DFT results

MoO2(CH3)Br on the (110) surface of molybdenum was studied in rev-vdW-DF2, where its minimum Mo-Mo bond length between adsorbate and surface equals 2.48 Å, its shortest Br–Mo bond length between adsorbate and surface equals 2.81 Å, its shortest C–Mo bond length between adsorbate and surface equals 2.54 Å, its shortest H–Mo bond length between adsorbate and surface equals 2.13 Å, its shortest O–Mo bond length between adsorbate and surface equals 2.09 Å and its Mo-Br bond length of the adsorbed species equals 2.65 Å.